compound; symmetry; theory; remark; formation energy from the elements [eV atom⁻¹]; measured
ordered PtS1.75Te0.25; R3m; HSE06; -; -0.45; -
zirconium monocarbide; P6/mmm; HSE06; doubtful: it includes the strain energy of another functional's geometry; -0.16; ZrC (Fm-3m): formation enthalpy = -48.5 kcal/mol (298 K)
In2AlGaTe4; P1; HSE06; -; -0.41; -
Y2PdAg; P4/mmm; PET-OMAD-S (machine-learned potential); -; -0.61; -
Rb2GeF2Cl4; I4/mmm; LDA; doubtful: it includes the strain energy of another functional's geometry; -2.02; -
Ta2WVP4; P-6m2; RPA@r2SCAN; -; -0.81; -
TiSi3C4; P3m1; PBEsol; -; -0.17; -
ZrMo3C4; I4/mmm; r2SCAN; -; -0.17; -
Ti6Ge2Si; P-62m; HSE06; doubtful: it includes the strain energy of another functional's geometry; -0.73; -
Y2ZnAl3; P3m1; LDA; doubtful: it includes the strain energy of another functional's geometry; -0.51; -
InGa4Al3N8; R3m; HSE06; -; -0.77; -
LaPdP; F-43m; AM05; -; -0.98; -